Crystal	Space group	System	Functional	Remark	Result
AlIn$_3$As$_2$Sb$_2$	Fmm2	-	r²SCAN+D3(BJ)	doubtful: the gap is so narrow that the bands may be inverted	hole mass (harmonic mean over directions) 0.074 m_e
ordered Sn$_{0.5}$Ge$_{0.5}$S$_2$	I4$_1$/a	isolated sheet, 2 ML	PBE+D3(BJ)	-	mean electron mass 0.26 m_e
HfZrSi$_2$O$_8$	I$\bar{4}$m2	Al on the Si site (site 1 of 2), 12.5% Al-doped	GGA-PBE	doubtful: the moment doesn't fit the electron count, so bands are partly filled on this k-mesh	net spin moment of the cell 0.773 μB; largest spin moment on one atom 0.041 μB
ordered Hf$_{0.5}$Ti$_{0.5}$Si	Pmc2$_1$	(010)-oriented surface, 15.4 Å thick	GGA-PBEsol	-	density of states within about 0.2 eV of the Fermi level 0.615 states/eV per atom